Formula; Symmetry; Case; Theory; Remark; Result
rutile SnO2; P42/mnm; N on O's site next to Zn on Sn's site, charge 0, spin 1/2, about C1 symmetry, nucleus: N with 1 O at 1.34 Å and 2 Sn at 2.16 to 2.17 Å, part of the defect and with the most spin; DFT-HSE06; the sign means little, as η is near 1; "¹⁴N nuclear quadrupole coupling constant 4.01 MHz; nuclear quadrupole coupling asymmetry η 1"
baddeleyite (zirconium(IV) oxide); -; C_O, at the O site with 3 Zr neighbors (average distance 2.09 Å), spin moment 1 μB in the +5 charge state and 0 μB in the +4 charge state, with the +4 charge state in a metastable structure; HISS; "it has rearranged away from the named sites; one charge is never the lowest (negative U); the host also self-traps holes; such barriers missed their lab check, and real ones can be far lower"; "classical hole capture barrier at charge +4 from the configuration coordinate diagram 0.33 eV; Marcus barrier for hole capture in charge state +4 0.24 eV"
reaction of H₃PO₄ with SiF₃–N(CH₃)SiH₃ (model compound for SiCN) that cleaves the Si–N linkage in aqueous solution; -; extra explicit waters: 3, etchant: 1 M, mechanism: associative; ωB97M-V/SMD//B3LYP-D4; "this method missed its lab check; no saddle was found, so a constrained structure stands in for it"; Gibbs free energy of TS4 (Si–N cleavage and H transfer) relative to the separated reactants at 25 °C 12.2 kJ mol⁻¹
monoclinic hafnium(IV) oxide; P2₁/c; (Al_Hf + S_O) complex, charge +3, at a 3-fold site of O, C1 symmetry, local vibrational mode: the highest of 2, mainly a stretch of O-S; PBEsol at r2SCAN's lattice; its lab check passed, but had no case like this; ω_harm 914 cm^-1
amorphous Ga-Zn oxide (Ga:Zn = 2:1); -; "O atom (bonded to 2 Ga and 1 Zn; 3.92 Å from the defect) at interstitial H (charge -1; as H on metal; nearest metals Zn at 1.7 Å, Zn at 1.7 Å, Ga at 2.5 Å, Ga at 3.1 Å and Ga at 3.3 Å)"; DFT-r2SCAN; "not checked against measurements; a learned potential made the glass; usually not the lowest form at this charge; includes a lasting rearrangement of the glass; without the cell's charged background, about 0.2 eV higher per unit of positive charge; with the core hole its sign may differ"; "ΔE_B(O 1s, initial state) with respect to the pristine-film O average -0.39 eV; O 1s binding energy shift in the initial-state approximation, relative to the same atom without the defect -0.11 eV"
tetragonal germanium(IV) oxide; -; Mn_Ge, charge 0, spin 3/2, about D2h symmetry, nucleus: Ge with 6 O at 1.87 to 1.91 Å, 2.87 Å from the atom with the most spin, mean of 2 alike; r2SCAN on HSE06 geometries; -; "C_Q(⁷³Ge) 16.0 MHz; atomic spin population (Voronoi partitioning) 0.007 electrons"
alpha-quartz silicon(IV) oxide; -; (Al_Si + Liᵢ) complex, charge +1, spin 1/2, about C1 symmetry, nucleus: Si with 4 O at 1.60 to 1.64 Å, 3.85 Å from the atom with the most spin; DFT-HSE06; "HSE06, which gave the structure, may spread the hole too far; the isotropic part lacks core polarization"; "weakest principal silicon-29 hyperfine coupling 3.91 MHz; ²⁹Si A-tensor principal component of second-largest magnitude 5.31 MHz; largest-magnitude principal component of A(²⁹Si) 5.46 MHz"
amorphous In-Zn mixed oxide with a molar In-to-Zn ratio of 1:3; -; Zn atom (bonded to 4 O at 1.90 to 2.03 Å) (the lower in coupling of 2 such), defect-free, melt-quenched sample 7; r2SCAN with semicore states; "such values missed their lab check; a learned potential made the glass; the sign means little, as η is near 1"; ⁶⁷Zn quadrupole coupling C_Q (eQV_zz/h) -15.6 MHz
RuCp2 adsorbed on bare tetragonal W2N(001), of the β-Mo2N type; -; molecular adsorption, coverage 0.68 nm⁻²; r2SCAN+rVV10; "partly dissociated, with a bond stretched by over 18%; the surface is metastable, as it has a lower form"; "Bader net charge on the adsorbed molecule or its fragments -1.92 e; adsorption-induced work function change -0.37 eV"
cubic BAs; F-43m; Pd on B's site, with the pure elements as reservoirs; DFT-HSE06; "a hybrid suits this metal reservoir poorly; not checked against measurements"; "ΔH_f (E_F = E_VBM + E_g/2) 2.76 eV; stable charge state q at midgap E_F 0.00 e; defect formation energy at the valence band maximum (q = +1) 2.21 eV; defect formation energy at the valence band maximum (q = 0) 2.76 eV; defect formation energy at the valence band maximum (q = -1) 3.91 eV"
the reaction 5 Al(CH3CH(CH2)CH3)3(g) + NiCp2(g) → NiAl3(s) + 2 Al(CH3CH(CH2)CH3)2Cp(g) + 11 CH3C(CH2)CH3(g) + 11/2 H2(g); -; -; RPBE//rev-vdW-DF2; this method missed its lab check, putting depositions too far uphill; "E_elec(products) − E_elec(reactants) 2.35 eV; reaction Gibbs energy at 200 °C with all gaseous species at partial pressures of 1 bar -7.95 eV; reaction Gibbs energy at 300 °C with all gaseous species at partial pressures of 1 bar -9.77 eV; reaction Gibbs energy at 400 °C with all gaseous species at partial pressures of 1 bar -11.60 eV"
reaction Ir(EtCp)(chd)* → Ir(cyclo[CH2CHCHCHCHCH])(EtCp)* + H* on Ir(211) precovered with 7.7 O per nm²; -; 1.82 nm² cell, chd: 1,3-cyclohexadiene; harmonic transition-state theory on rev-vdW-DF2; "this method missed its lab check on clean surfaces' barriers; an adsorbate's ring lies on the surface, and has nearly left its metal; a lower path may have been missed; may be too fast, as any rise to the separated fragments isn't counted"; "log10 of the forward rate constant in s⁻¹ at 200 °C 12.2; log10 of the forward rate constant in s⁻¹ at 300 °C 12.4; log10 of the forward rate constant in s⁻¹ at 400 °C 12.5"